## Ti₂Sn in #139
PBEsol results
DOS within ~0.2 eV of EF: 1.067 states/eV per atom
average Fermi velocity: 1.906 10⁵ m/s

## CsRb2InI6 in R3, on the lattice of CsRb2YI6
r2SCAN+D3(BJ) results
orientationally averaged electronic relative permittivity εr,∞: 2.979
orientationally averaged refractive index in the long-wavelength limit: 1.726

## ZrAlN₂ in #141
PET-OMat-S (machine-learned potential) results
average volume per atom: 10.6 Å3/atom

## Sr3ZnO4 in I-42m
PET-MAD-S 1.6 (machine-learned potential) results
lowest Γ-point phonon frequency excluding acoustic modes (imaginary reported as negative): 102.6 cm-1